Simulation summary

alpha-MoTe2, platinum-for-molybdenum substitution by r²SCAN+rVV10 with HSE06 band edges (remark: a charge may not be stable) → highest stable charge 2 e, lowest stable charge -2 e
bare Ir(111) surface, surface Ir atom (bonded to 9 Ir, and to Cl of the adsorbate; 0.1 Å above the adsorbate-free surface's top heavy atom; one of 2 alike) beside intact adsorbed WOCl4, 0.98 nm⁻² coverage by PBEsol ΔSCF on r²SCAN+rVV10 geometries (remark: its lab check passed, but had no case like this; partly dissociated, with a bond stretched by over 18%; at best metastable, as a reacted form is lower) → core-level Ir 4f7/2 binding energy (from the Fermi level, calibrated to one measured line) 60.61 eV, core-level Ir 4f7/2 binding-energy shift (relative to the substrate's own line) -0.20 eV
baddeleyite-type HfO2, calcium–tungsten complex (Ca_Hf–W_Hf), charge 0, atom: Ca with 7 O at 2.19 to 2.42 Å, part of the defect by PBEsol ΔSCF on r²SCAN geometries (remark: such values missed their lab check, which had only other elements) → core-level Ca 2p binding-energy shift (relative to Ca on Hf's site at charge -2) 0.63 eV
polar orthorhombic (Pca21) Hf0.5Zr0.5O2 with Ba on 3.12% of the cation sites and W on 3.12% of the cation sites, stress-free, single Hf15Zr15BaWO64 special quasirandom structure, collective polarization reversal through the nonpolar tetragonal intermediate by DFT (PBEsol) (remark: the same calculation in r2SCAN+rVV10 missed its lab check; the tetragonal structure is no minimum here, so the path may pass by others; real films switch at far lower fields) → intrinsic coercive field from the path's steepest slope (forward) 9.5 MV/cm, intrinsic coercive field from the path's steepest slope (backward) 10.0 MV/cm
an O vacancy near the interface of amorphous HfO2 on amorphous Al2O3, 4.1 Å into the amorphous HfO2 from interface 1, at a site bonded to 3 Hf by HSE06 hybrid DFT (remark: one site in one model) → net spin moment (charge state 0) 0.00 μB, shortest distance across the vacancy, Hf-Hf (charge state 0) 3.50 Å
MgO, titanium-for-magnesium substitution, 1 × 10²⁰ cm⁻³ defects in the +1 charge state, 1 unpaired electron each, excluding scattering by free carriers by r²SCAN + T-matrix and Boltzmann transport (remark: this method missed its lab check on dopants that give free carriers; the defect's scattering is probably a little low; leaves out scattering by the defect's spin or reorientation) → lattice thermal conductivity at 200 K 75.0 W/(m K), lattice thermal conductivity at 400 K 35.4 W/(m K), lattice thermal conductivity at 600 K 22.6 W/(m K)
amorphous indium gallium zinc oxide with an atomic ratio of In:Ga:Zn = 4:1:1, O atom (bonded to 4 In at 2.11 to 2.31 Å), pristine, quenched model 6 by HSE06 on r²SCAN geometries (remark: such values missed their lab check; a learned potential made the glass) → quadrupole coupling C_Q of ¹⁷O 2.41 MHz
fluorinated α-Al2O3(0001) with 5.1 terminal F and 5.1 bridging F per nm², recoil ejection of Al from the surface, single MD trajectory, 24.94 eV outward normal recoil of Al (5 Al-O, 1 Al-F surface bonds, depth 3.24 Å below the top atom), cell area 1.37 nm², 0 K by r²SCAN molecular dynamics → gain in potential energy (at 4.1 fs) 2.35 eV, gain in potential energy (at 8.49 fs) 4.60 eV, gain in potential energy (at 12.35 fs) 5.35 eV, gain in potential energy (at 17.22 fs) 6.75 eV, gain in potential energy (at 21.62 fs) 8.50 eV, gain in potential energy (at 27.46 fs) 10.68 eV
a-GaZnO (Ga:Zn = 2:1), Ga atom (bonded to 4 O; 3.81 Å from the defect) at interstitial H (charge +1; as a hydroxyl; nearest metals Ga at 2.3 Å, Ga at 2.4 Å, Ga at 2.6 Å, Zn at 2.6 Å and Zn at 3.0 Å) by LAK on r²SCAN geometries (remark: such values missed their lab check; a learned potential made the glass) → quadrupole coupling C_Q of ⁷¹Ga 19.2 MHz
amorphous indium gallium zinc oxide with an atomic ratio of In:Ga:Zn = 1:2:1, Ga atom (neighbours O at 1.81, 1.83 and 1.86 Å; H at 1.61 Å; nearest metal Ga at 2.82 Å; 1.61 Å from the defect) at an O vacancy holding two H (charge 0; as two H on metals; the missing O was bonded to 2 Ga and 1 Zn; nearest metals Zn at 1.7 Å, Ga at 1.9 Å, Ga at 2.1 Å, Ga at 3.1 Å and Zn at 3.3 Å) by HSE06 ΔSCF on r²SCAN geometries (remark: not checked against measurements; a learned potential made the glass) → core-level Ga 2p binding-energy shift (relative to its element's mean in the defect-free film) -0.08 eV
Ti_i in amorphous Ti38B25N37, relaxed from the largest voids, site-averaged by PBEsol on r²SCAN geometries (remark: the same calculation in r2SCAN missed its lab check; a learned potential made the glass; other atoms move most in some hops; the glass settled further at some sites; single hops understate the barrier to diffusion) → barrier of the easiest single hop 2.26 eV, solution energy at the easiest hop's saddle (against bulk Ti) 0.19 eV
porous OSG (SiCOH) with CH3/Si = 2/3 (Si27C18O45H54 cell), reaction Si-O + H2S → Si-SH + H-O of one molecule with one Si-O bond, one bond chosen for a low TS, 1.63 Å long, coordination 3 O + 1 C at the attacked Si and 2 Si at the leaving O, angle at that O 144° by transition-state theory on r²SCAN+rVV10 (remark: not checked against measurements; the glass is a bond-switching model; rough, as the saddle's unstable mode wasn't resolved; no tunnelling or back reaction) → log10 of the prefactor in s⁻¹ (including the zero-point term, 25 °C) 10.7, log10 of the rate constant in s⁻¹ (once the molecule is beside the bond, 400 °C) -1.9, log10 of the rate per bond in s⁻¹ (in equilibrium with the gas at 1 bar, 400 °C) -7.1, log10 of the prefactor in s⁻¹ (including the zero-point term, 400 °C) 10.8, log10 of the rate constant in s⁻¹ (once the molecule is beside the bond, 900 °C) 3.5, log10 of the rate per bond in s⁻¹ (in equilibrium with the gas at 1 bar, 900 °C) -2.0
HfSiO4 (space group I41/amd), Si on Hf's site next to Y on Hf's site, charge -2, spin 1/2, about C1 symmetry, nucleus: Si with 3 O at 1.70 to 1.75 Å, part of the defect and with the most spin by r²SCAN on HSE06 geometries (remark: the isotropic part lacks core polarization) → isotropic ²⁹Si hyperfine coupling a -2439 MHz, axial ²⁹Si hyperfine coupling b (A∥ = a + 2b) -53.3 MHz
c-BN, hydrogen in an interstitial position, total spin moment of 1 μB in the 0 charge state and 0 μB in the -1 charge state, with a metastable structure in the -1 charge state by HISS + one-dimensional multiphonon theory with HSE06 coupling (remark: such values missed their lab check badly, and real capture can be far faster) → direct multiphonon capture cross-section at 300 K (electron capture at charge 0) 6.9e-14 cm²
B on Si's site with added H near the interface of Si3N4 on Si(001), 3.8 Å into the Si from interface 1 by HSE06 hybrid DFT (remark: one site in one model) → net spin moment (charge state 0) 0.00 μB
clean (100) facet of the cubic polymorph of TaN (distorted structure), surface Ta atom (bonded to 5 N, and to N of the adsorbate; 0.6 Å below the adsorbate-free surface's top heavy atom) beside intact adsorbed NMe3, 0.65 nm⁻² coverage by r²SCAN+rVV10 (remark: the thin slab distorts; the surface is metastable, as it has a lower form) → shortest bond length Ta-N 2.18 Å, longest bond length Ta-N 2.35 Å, bond length Ta-N (to the adsorbate) 2.43 Å
rhombohedral LaAlO3, hydrogen–hydrogen complex (H_i–H_i), charge 0, atom: O with 2 Al at 1.91 Å and 4 La at 2.45 to 3.10 Å, 2.1 Å from the defect by HSE06 ΔSCF on r²SCAN geometries (remark: such values missed their lab check) → core-level O 1s binding-energy shift (relative to the perfect crystal) -0.23 eV
NH2/NH-terminated β-Si3N4(0001) (6.0 and 6.0 nm⁻², respectively), reaction N-GaMe2* + N2H4 → N-GaMe(NHNH2)* + CH4 (co-reactant's ligand exchange; following N-H* + GaMe3 → N-GaMe2* + CH4; the grafted Ga is bonded to one N and one NH2 of the surface), 1.50 nm² surface cell by rev-vdW-DF2//r²SCAN+rVV10 (remark: not checked against measurements) → adsorption energy before reaction (negative if bound) -0.54 eV, reaction energy (from the separated reactants to the separated products) -0.65 eV, reaction energy (from the separated reactants to the separated products, at the best site found) -1.10 eV, reaction energy (from the separated reactants to the adsorbed products, before desorption) -0.81 eV, desorption energy of the gaseous product 0.16 eV
a-InZnO (In:Zn = 1:1), O atom (neighbours Zn at 1.95 Å (which has 4 O), Zn at 1.96 Å (4 O), In at 2.10 Å (3 O), In at 2.51 Å (5 O); 2.86 Å from the defect) at an O vacancy (charge 0; the missing O was bonded to 1 In and 2 Zn; nearest metals In at 1.2 Å, Zn at 1.8 Å, Zn at 1.8 Å, In at 3.4 Å and Zn at 3.5 Å), 1 eV smearing, energy calibration from the experimental ZnO peak position by LAK with a full core hole on r²SCAN geometries (remark: not checked against measurements; a learned potential made the glass) → peak cross-section of the O K-edge absorption (1st of 5 peaks) 1.02 Mb, peak cross-section of the O K-edge absorption (2nd of 5 peaks) 0.77 Mb, peak cross-section of the O K-edge absorption (3rd of 5 peaks) 0.72 Mb, peak cross-section of the O K-edge absorption (4th of 5 peaks) 0.43 Mb, peak cross-section of the O K-edge absorption (5th of 5 peaks) 0.44 Mb
clean niobium (110) surface, ordered monolayer of the carboxylic acid C9H18O2 (R-COOH → RCOO* + ½ H2, R = octyl), molecules packed at 3.72 per nm², 2 to a cell by BEEF-vdW on rev-vdW-DF2 geometries (remark: not checked against measurements) → work function of the uncoated surface 4.67 eV
a 3-atom Al cluster on bare CoSi2(111), ending in a Si-Co-Si trilayer, lowest form found, unreacted with the surface by r²SCAN+rVV10 (remark: this method missed its lab check) → binding energy per atom against isolated adatoms (positive if bound) -0.61 eV, energy to detach one atom as an isolated adatom -0.31 eV, energy per atom relative to the bulk metal -0.42 eV, binding energy per atom against free atoms (positive if bound) 4.16 eV
non-polar orthorhombic (Pbcn) HfO2 with Y on 6.25% of the cation sites and compensating vacancies on 1.56% of the O sites, clamped to the polar phase's (001) plane at -2% biaxial strain, in its own lowest orientation, one quasi-random Hf30Y2O63 cell by HSE06 on r²SCAN+rVV10 geometries (remark: not checked against measurements) → energy relative to the polar Pca21 film -8.9 meV per formula unit
surface reaction ScBr3(ads) → ScBr2(ads) + Br(ads) on Al/Sc-terminated Al3Sc(111) initially covered with 10.3 H adatoms per nm², 1.16 nm² surface supercell by harmonic transition-state theory on rev-vdW-DF2 (remark: this method missed its lab check on clean surfaces' barriers; the barrier may be too high, as the path starts above the reactants' lowest state; no saddle was found on the path; may be too fast, as any rise to the separated fragments isn't counted) → log10 of the forward rate constant in s⁻¹ (200 °C) 2.4, log10 of the forward rate constant in s⁻¹ (300 °C) 4.4, log10 of the forward rate constant in s⁻¹ (400 °C) 5.8, log10 of the reaction probability per collision from the gas (300 °C, if the layer doesn't block it) 0.0
Ga-site vacancy with H added, near the interface of Al2O3 on GaN(0001), 3.4 Å inside GaN from interface 1, Al2O3/GaN on the (0001) Ga face by HSE06 hybrid DFT (remark: one site in one model; the defect moves or rebonds away from this site) → net spin moment (charge state +4) 0.00 μB, length of the H atom's shortest bond, to N (charge state +4) 1.011 Å, intrinsic atomic orbital (IAO) charge of the H atom (charge state +4) 0.28 e